According to rev-vdW-DF2, CdSbO₂Cl in P2₁/m has a mean electron mass of 0.76 electron masses.

According to HSE06, VGeO₄ in I4₁md (remark: doubtful) has a mean electron mass of 2.34 electron masses.

At the r2SCAN level, MgZnGeO₄ in Cm shows a mean electron mass of 0.32 electron masses.

At the r2SCAN level, Cu₄In₄SeS₇ in Imm2 (remark: doubtful: the gap is so narrow that the bands may be inverted) shows a mean electron mass of 0.07 electron masses.

According to PBEsol+D3(BJ), Li₂TeI₆ in R3̄ has a mean electron mass of 1.07 electron masses.

At the r2SCAN+D3(BJ)-ATM level, a sheet of HfPt2S6 in R-3 (2 layers) shows a mean electron mass of 0.88 electron masses.

According to r2SCAN+rVV10, CaZrNi2Sb2 in R3m (remark: doubtful: the gap is so narrow that the bands may be inverted) has a mean electron mass of 0.49 electron masses.

According to LDA, ordered ZnSe₀.₅Te₀.₅ in Cm has a mean electron mass of 0.07 electron masses.